Computed values

r²SCAN+rVV10//rev-vdW-DF2 gives RhF4(a) → RhF3(a) + F(a) on the Rh(111) facet (remark: the same calculation in rev-vdW-DF2 missed its lab check; the slab's lower magnetic state isn't used) an activation barrier from the adsorbed reactant of 0.85 eV.
r²SCAN+rVV10 predicts that polar orthorhombic (Pca21) Hf0.5Zr0.5O2 with Ti on 6.25% of the cation sites ((111) growth plane, +1% biaxial strain, disorder represented by a single quasi-random Hf15Zr15Ti2O64 supercell) (remark: not checked against measurements) has a mean static permittivity (at fixed strain) of 26.5, a static permittivity normal to the film (at fixed strain) of 25.3, a mean optical permittivity of 5.00, a static permittivity along the long axis a (at fixed strain) of 22.2, a static permittivity along b (at fixed strain) of 28.7 and a static permittivity along the polar axis c (at fixed strain) of 28.6.